{"compound": "slab model of the antipolar orthorhombic Pbca Hf₀.₅Zr₀.₅O₂ (211) surface (free-standing, 4 cation layers)", "system": "indexed on a 10.0 × 5.2 × 5.1 Å cell, Hf and Zr in alternate planes, bare", "method": "r2SCAN+rVV10", "remark": "not checked against measurements; the k-mesh can miss a band edge", "E_EA from the bulk CB edge on the high-vacuum-level side of the film [eV]": 3.03, "EA (bulk band edge, lower-vacuum-level surface) [eV]": 3.00}
{"compound": "freestanding (100)-oriented monoclinic ZrO₂ (P21/c) thin film with a thickness of 6 cation layers", "system": "at +1.5% biaxial strain, bare", "method": "HSE06 on r2SCAN+rVV10 geometries", "remark": "not checked against measurements; the k-mesh can miss a band edge", "E_vac − E_CBM(bulk) averaged over both faces [eV]": 3.41}
{"compound": "8-cation-layer α-Ga₂O₃(011̄2) slab (corundum, R3̄c) in vacuum", "system": "indexed on a 5.0 × 5.0 × 13.4 Å cell, with 3 H2O taken up on each face per 27 Å² cell", "method": "one-shot HSE06 on r2SCAN+rVV10 orbitals and geometries", "remark": "not checked against measurements; some molecules are loosely bound and turn easily; sensitive to the arrangement of H; the k-mesh can miss a band edge", "E_vac − E_CBM(bulk) averaged over both faces [eV]": 4.50}
{"compound": "a free-standing (100) film of 4 cation layers cut from α-PbO2-type (Pbcn) TiO2", "system": "indexed on a 4.5 × 5.5 × 4.9 Å cell, bare", "method": "r2SCAN+rVV10", "remark": "not checked against measurements; the k-mesh can miss a band edge", "E_vac − E_CBM(bulk) averaged over both faces [eV]": 5.14}
{"compound": "a free-standing (110) film of 3 cation layers cut from polar orthorhombic (Pca21) HfO2", "system": "polar axis c, bare", "method": "r2SCAN+rVV10", "remark": "not checked against measurements; it may have no barrier to the lower form; only metastable; the k-mesh can miss a band edge", "E_vac − E_CBM(bulk) averaged over both faces [eV]": 0.94}
{"compound": "6-cation-layer α-Al₂O₃(011̄2) slab (corundum, R3̄c) in vacuum", "system": "indexed on a 4.8 × 4.8 × 13.0 Å cell, bare", "method": "r2SCAN+rVV10", "remark": "not checked against measurements; the k-mesh can miss a band edge", "E_vac − E_CBM(bulk) averaged over both faces [eV]": 0.04}
{"compound": "free-standing SnO₂(100) thin film (rutile, P42/mnm, 6 cation layers)", "system": "2×1 cell, with 2 NH3 taken up on each face per 30 Å² cell", "method": "r2SCAN+rVV10", "remark": "not checked against measurements; sensitive to the arrangement of H; the k-mesh can miss a band edge", "E_vac − E_CBM(bulk) averaged over both faces [eV]": 3.08}
{"compound": "unsupported w-AlN(112̄0) film (P6_3mc, 10 cation layers)", "system": "with 3 HF taken up on each face per 27 Å² cell", "method": "r2SCAN+rVV10", "remark": "not checked against measurements; sensitive to the arrangement of H; the k-mesh can miss a band edge", "E_vac − E_CBM(bulk) averaged over both faces [eV]": 2.21}